DFT results

Q: What does r²SCAN+rVV10 give for Ba2TaN3 (C2/c, monoclinic)?
A: The density is 6.91 g/cm³, the energy relative to competing phases is -259 meV atom⁻¹ and the cohesive energy (E_coh) is 5.90 eV atom⁻¹.

Task: estimate the DFT-HSE06 result for cesium lead bromide (CsPbBr3) (Cmcm, orthorhombic).
Answer: computed band-gap energy 3.47 eV